When the Hf–O complex (Hf<sub>Ga</sub>–O<sub>i</sub>) in beta-Ga<sub>2</sub>O<sub>3</sub> (charge -1, on the Ga site with 6 O at 1.94 to 2.07 Å, atom: Ga with 5 O at 1.89 to 1.91 Å, 1.9 Å from the defect) is calculated with DFT-r2SCAN, the ground-state q<sub>Bader</sub>(Ga) is 1.95 e and the change in Ga Bader charge relative to the perfect crystal is 0.04 e.